According to DFT-r2SCAN, a Ga atom (neighbours O at 1.81, 1.86, 1.87 and 1.89 Å; nearest metal Zn at 2.94 Å; 4.55 Å from the defect) at an O vacancy holding one H (charge 0; as H on metal; the missing O was bonded to 2 In and 1 Zn; nearest metals In at 2.1 Å, Zn at 2.5 Å, In at 2.5 Å, Zn at 2.6 Å and Zn at 3.7 Å) in underdense amorphous InGaZnO4 of density 4.75 g/cm³ (remark: a learned potential made the glass; this form is never the stable one in HSE06) has an integrated s spin density within the atom's PAW sphere of 0.004 electrons, a p-projected spin density integrated over the atomic PAW sphere of 0.005 electrons and a d-orbital spin population in the atom's PAW sphere of 0.001 electrons.
At the DFT-r2SCAN level, an In atom (neighbours O at 2.09, 2.12, 2.14, 2.16 and 2.37 Å; nearest metal Ga at 3.08 Å; 4.77 Å from the defect) at an O vacancy with one H 4.7 Å away (charge 0; as H on metal; the missing O was bonded to 1 In and 2 Zn; the metals nearest to the vacant site are In at 1.6 Å, Zn at 2.2 Å, Zn at 2.4 Å, Zn at 3.1 Å and Ga at 3.4 Å) in a-In–Ga–Zn–O with cation ratio In:Ga:Zn = 1:1:2 (remark: a learned potential made the glass; it may ionize in a larger cell; this form is never the stable one in HSE06) shows an integrated s spin density within the atom's PAW sphere of 0.010 electrons, a p-projected spin density integrated over the atomic PAW sphere of 0.004 electrons and a d-orbital spin population in the atom's PAW sphere of 0.001 electrons.
At the HSE06 on r²SCAN geometries level, an In atom (neighbours O at 2.05, 2.11, 2.13 and 2.22 Å; nearest metal Ga at 3.11 Å; 2.06 Å from the defect) at an O vacancy with one H 2.4 Å away (charge 0; as H on metal; the missing O was bonded to 2 In, 1 Ga and 1 Zn; the metals nearest to the vacant site are In at 2.0 Å, In at 2.1 Å, Ga at 2.2 Å, Zn at 2.5 Å and Zn at 3.6 Å) in a-In–Ga–Zn–O with cation ratio In:Ga:Zn = 1:3:2 (remark: a learned potential made the glass; this form is never the stable one in HSE06) shows an integrated s spin density within the atom's PAW sphere of 0.027 electrons, a p-projected spin density integrated over the atomic PAW sphere of 0.021 electrons and a d-orbital spin population in the atom's PAW sphere of 0.006 electrons.